{"formula": "Zn/O co-substituted zinc-blende AlN with cation-site Zn and anion-site O fractions of 8.33% and 8.33% respectively", "case": "stress-free, one quasi-random Al44Zn4N44O4 cell", "xc": "r²SCAN+rVV10", "ECN(N)": 4.0, "mean N bond length [Å]": 1.889}
{"formula": "gaseous Ir(allyl)(chd)", "case": "chd: 1,3-cyclohexadiene", "xc": "PBE0-D3(BJ)", "d_min(Ir-C), central atom to ligand [Å]": 2.102, "max. Ir-C bond length (central atom to ligand) [Å]": 2.175, "q_IAO of the central Ir [e]": 0.55, "QTAIM charge on the central Ir [e]": 0.43}
{"formula": "gaseous HfF4(NHMe2)", "case": "name: (dimethylamine)tetrafluorohafnium", "xc": "binary-encounter-Bethe (BEB) theory on Hartree-Fock orbitals with an ωB97M-V threshold", "remark": "not checked against measurements; Hartree-Fock's electronic state may differ from DFT's", "total ionization cross section at an incident electron energy of 12 eV [Å²]": 0.0514, "total ionization cross section at an incident electron energy of 15 eV [Å²]": 0.298, "total ionization cross section at an incident electron energy of 20 eV [Å²]": 2.13, "total ionization cross section at an incident electron energy of 30 eV [Å²]": 6.62, "total ionization cross section at an incident electron energy of 50 eV [Å²]": 11.3, "total ionization cross section at an incident electron energy of 70 eV [Å²]": 13.2}
{"formula": "gaseous Ni(CO)3(py)⁻", "case": "doublet, anion of: tricarbonyl(pyridine)nickel", "xc": "ωB97X-D3(BJ)", "highest Hirshfeld spin population on one carbonyl ligand": 0.00, "Hirshfeld spin population on the pyridine ligand": 0.98}
{"formula": "adsorbate-free W(110) against non-crystalline Si3N4 with 4.3 NH2 and 4.3 NH per square nanometre", "case": "initial uptake of tetrakis(dimethylamido)hafnium after the inhibitor aniline (100 Pa; a full layer wherever it stays), precursor at 10 Pa", "xc": "transition-state theory on r²SCAN+rVV10 (no better than guessing on published processes)", "remark": "this method missed its lab check on sticking probabilities; first steps on ideal surfaces, not a film's selectivity; one patch of a glass that a learned potential made; the slab has a lower form; this approach missed its lab check on selectivity; uptake on W(110) is rough", "log10 of the W(110)/Si3N4 uptake rate ratio at 150 °C": -3.0, "log10 of the W(110)/Si3N4 uptake rate ratio at 250 °C": -2.8, "log10 of the W(110)/Si3N4 uptake rate ratio at 350 °C": -2.5}
{"formula": "β-silicon nitride", "case": "Ga(Si) center, charge -1, no free-carrier scattering, 1e20 defects/cm³, 300 K, relaxation-time approximation", "xc": "HSE06 (partly with r²SCAN force constants) + T-matrix and Boltzmann transport", "remark": "the same calculation in r2SCAN missed its lab check on dopants that give free carriers; the defect's scattering is probably a little low; this method makes the pure crystal's conductivity far too high", "frequency below which phonons carry 50% of the heat [THz]": 3.2, "cutoff phonon mean free path for 50% accumulation of κ_lat [nm]": 380}
{"formula": "otherwise H-covered Si(110)", "case": "reaction BH3(g) → BH2* + H* (dissociative adsorption) at two bonded surface atoms (bare Ge and bare Ge), 1.25 nm² cell", "xc": "HSE06-D3(BJ)//r²SCAN+rVV10", "remark": "not checked against measurements", "pre-reaction adsorption energy, negative when bound [eV]": -1.29, "reaction energy with the separated reactants as the zero of energy, to the product [eV]": -1.54}
{"formula": "bond cleavage in Mo(NH2)F3* yielding Mo(NH)F3* and H* on the Mo/N-terminated (001) facet of β-phase Mo2N", "xc": "rev-vdW-DF2", "remark": "this method missed its lab check; the program warned about an electronic state", "barrier height from the adsorbed reactant to the transition state [eV]": 1.12}
{"formula": "the reactant complex of the gas-phase protolysis GaF3 + HI → GaF2I + HF", "case": "singlet", "xc": "ωB97X-D3(BJ)", "entropy change from the isolated reactants at 298 K and 1 bar [J/(mol K)]": -98.4, "q_Hirshfeld (first reactant fragment) [e]": -0.34}
{"formula": "bare Ir(111)", "case": "C atom (in CH; bonded to H, and to 3 Ir of the surface) of reacted CH2 (split into CH (on Ir) and H (on Ir)), coverage 0.98 per nm²", "xc": "r²SCAN ΔSCF on r²SCAN+rVV10 geometries", "remark": "not checked against measurements; other products may be lower", "C 1s chemical shift from carbon bonded to 4 H in the free CH4 molecule, vacuum-referenced by adding the adsorbate-free surface's work function [eV]": -1.59, "initial-state C 1s CLS vs C bonded to 4 H in CH4(g), after adding Φ of the adsorbate-free surface [eV]": 3.33, "screening contribution to the C 1s binding energy shift with respect to C bound to 4 H in gaseous CH4, with the work function of the adsorbate-free surface added [eV]": -4.92}
{"formula": "O⁻ + Si(OH)⁺ ion-pair channel of gas-phase SiO(OH) under electron impact", "xc": "CCSD(T)//ωB97X-D3(BJ)", "remark": "not checked against measurements", "thermochemical threshold at 0 K [eV]": 10.89}
{"formula": "nickel disilicide(221) surface", "case": "fluorite structure, unreconstructed, terrace ending in a whole Si-Ni-Si layer, vicinal to (111), third lowest-energy edge termination in PBEsol at midway chemical potentials, whose least coordinated atom is Si with 4 neighbours, with 1 more Si atom per period than the crystal and its terraces would have", "xc": "LDA on rescaled PBEsol geometries", "remark": "not checked against measurements", "γ_surf (chemical potentials midway between the pure elements' limits) [J/m2]": 1.61}